{"formula": "CaPb4S5 (100)", "sg": "Immm, no. 71", "case": "8.3 Å thick film", "xc": "PET-OMat-S (machine-learned potential)", "E_surf [J/m^2]": 0.36}
{"formula": "cobalt diselenide (CoSe2)", "sg": "C2/m, no. 12", "case": "(001) surface plane, 8.0 Å thick film", "xc": "HSE03", "remark": "doubtful: it includes the strain energy of another functional's geometry", "E_surf [J/m^2]": 0.77}
{"formula": "NPdTi2 (11-20)", "sg": "R-3m, no. 166", "case": "5.9 Å thick film", "xc": "r2SCAN", "E_surf [J/m^2]": 2.16}
{"formula": "GaIn3N5Sc (11-20)", "sg": "R3m, no. 160", "case": "6.9 Å thick film", "xc": "r2SCAN", "E_surf [J/m^2]": 1.50}
{"formula": "Al2Pt3Sc (10-10)", "sg": "P63/mmc, no. 194", "case": "3.7 Å thick film", "xc": "GAM", "remark": "doubtful: it includes the strain energy of another functional's geometry", "E_surf [J/m^2]": 1.90}
{"formula": "As2O6Ra (11-20)", "sg": "P-31m, no. 162", "case": "9.9 Å thick film", "xc": "PBEsol", "remark": "doubtful: the cell isn't fully relaxed", "E_surf [J/m^2]": 0.64}
{"formula": "MgPt5Zn4", "sg": "P4/mmm", "case": "(101) surface, 8.5 Å film", "xc": "SCAN+rVV10", "remark": "doubtful: it includes the strain energy of another functional's geometry", "E_surf [J/m^2]": 2.16}
{"formula": "Mo6V (10-11)", "sg": "R-3m, no. 166", "case": "3.7 Å thick film", "xc": "HSE12s", "remark": "doubtful: it includes the strain energy of another functional's geometry", "E_surf [J/m^2]": 3.33}
{"formula": "NiAsS", "sg": "Pca21", "case": "(010) surface, 5.6 Å film", "xc": "LDA", "remark": "doubtful: it includes the strain energy of another functional's geometry", "E_surf [J/m^2]": 1.05}
{"formula": "KScSeTe (11-20)", "sg": "R3m, no. 160", "case": "6.1 Å thick film", "xc": "HSE06", "E_surf [J/m^2]": 0.49}
{"formula": "VWMo2Si8", "sg": "Cmm2", "case": "(010) surface, 3.9 Å film", "xc": "PBEsol", "E_surf [J/m^2]": 2.57}
{"formula": "Co2GeNi2Si3 (110)", "sg": "Fmm2, no. 42", "case": "6.6 Å thick film", "xc": "PET-OMat-S (machine-learned potential)", "E_surf [J/m^2]": 1.06}
{"formula": "FrI3Zn (010)", "sg": "Cmc21, no. 36", "case": "14.7 Å thick film", "xc": "PET-MAD-S 1.6+D3(BJ) (machine-learned potential)", "E_surf [J/m^2]": 0.17}
{"formula": "C2InSnY4 (11-20)", "sg": "P-6m2, no. 187", "case": "8.9 Å thick film", "xc": "PET-OMAD-S (machine-learned potential)", "E_surf [J/m^2]": 1.08}
{"formula": "Mo5V2 (001)", "sg": "C2/m, no. 12", "case": "6.8 Å thick film", "xc": "HSE06", "remark": "doubtful: it includes the strain energy of another functional's geometry", "E_surf [J/m^2]": 3.61}
{"formula": "MgHf4In5", "sg": "P4/mmm", "case": "(101) surface, 12.2 Å film", "xc": "PET-OMAD-S (machine-learned potential)", "E_surf [J/m^2]": 1.42}